Calculated properties

* ferroelectric orthorhombic HfO2, F_O–H_i pair, charge -1, spin 1/2, on the O site with 3 Hf at a mean 2.10 Å, about C1 symmetry, nucleus: Hf with 1 H at 1.98 Å, 6 O at 2.07 to 2.58 Å and 1 F at 2.54 Å, with the most spin: PBEsol on HSE06 geometries (remark: this charge is never the stable one; the electron may be partly the host's own) N↑ − N↓ in the atom's Voronoi cell 0.233 electrons
* 4H-SiC [P63mc], Sc on Si's site next to vanadium (V, which isn't a vacancy) on Si's site, 4H polytype, charge +1, spin 1/2, on the quasi-cubic site of Si and the quasi-cubic site of Si, about C1 symmetry, nucleus: C with 4 Si at 1.90 to 1.95 Å and 1 Sc at 2.94 Å, 3.17 Å from the atom with the most spin: r2SCAN on HSE06 geometries N↑ − N↓ in the atom's Voronoi cell 0.030 electrons